* monoclinic Ca₄Al₂Si₂O₁₁ (space group C2): r2SCAN effective mass of holes in the b direction 1.6 m_e, hole effective mass along the a axis 2.0 m_e
* K3Tm2BiSe6 (space group C2/m): r²SCAN+rVV10 hole effective mass along the a axis 0.91 m_e, effective mass of holes in the b direction 1.0 m_e, hole effective mass mh* normal to the (001) plane 12 m_e
* monoclinic HfVO₄ (space group P2/c): r²SCAN+U effective mass of holes in the b direction 5.7 m_e, hole effective mass along c 6.6 m_e, effective hole mass mh along the reciprocal axis a* 48 m_e
* orthorhombic Pr(HSeO₃)(SeO₃) (space group Pca2₁): r²SCAN+rVV10 hole effective mass along the a axis 4.8 m_e, effective mass of holes in the b direction 6.1 m_e, hole effective mass along c 39 m_e
* rhombohedral silver hexafluorophosphate (space group R3̄m): r²SCAN+rVV10 valence-band hole effective mass within the ab plane 15 m_e, hole effective mass along c 20 m_e
* Rb2Mg2BiAs (space group P4mm): r²SCAN+rVV10 valence-band hole effective mass within the ab plane 0.39 m_e, hole effective mass along c 6.5 m_e
* monoclinic AlWO₄ (space group P2₁/c): r²SCAN+U effective mass of holes in the b direction 4.5 m_e, mh at 4° to [001] 5.7 m_e, effective hole mass along a direction tilted 4° from the normal to the b–c plane 38 m_e
* monoclinic TlNbOI₄ (space group C2): r²SCAN+rVV10 hole effective mass along c 0.31 m_e, effective hole mass mh along the reciprocal axis a* 0.94 m_e, effective mass of holes in the b direction 2.9 m_e
* rhombohedral PaMnH₆ (space group R3̄m): r2SCAN valence-band hole effective mass within the ab plane 2.1 m_e, hole effective mass along c 3.0 m_e
* orthorhombic CsSrGaS₃ (space group Cmcm): r²SCAN+rVV10 hole effective mass along the a axis 0.49 m_e, effective mass of holes in the b direction 10 m_e, hole effective mass along c 14 m_e
* trigonal ordered Ba₀.₅Sr₀.₅AgP (space group P3̄m1): r²SCAN+rVV10 valence-band hole effective mass within the ab plane 0.15 m_e, hole effective mass along c 0.91 m_e
* C4H4O5N (space group P-1): r²SCAN+rVV10 effective mass of holes at 15° to the b-axis 4.5 m_e, hole effective mass along a direction 20° from [101] 9.4 m_e, hole effective mass along a direction 19° from [111̄] 34 m_e
* monoclinic NaV₅S₈ (space group Cm): r2SCAN effective mass of holes in the b direction 1.6 m_e, hole effective mass along a direction 12° from [101̄] 2.5 m_e, hole effective mass along a direction 28° from [101] 3.0 m_e
* rhombohedral Na₃AgNp₃S₈ (space group R3̄m): r2SCAN valence-band hole effective mass within the ab plane 0.93 m_e, hole effective mass along c 2.2 m_e
* monoclinic tantalum oxynitride (space group C2/m): r2SCAN effective mass of holes in the b direction 1.3 m_e, mh at 2° to [001] 2.4 m_e, effective hole mass along a direction tilted 2° from the normal to the b–c plane 10 m_e
* orthorhombic RaPb₃Se₄ (space group Cmmm): r²SCAN+rVV10 hole effective mass along the a axis 0.38 m_e, effective mass of holes in the b direction 0.52 m_e, hole effective mass along c 0.65 m_e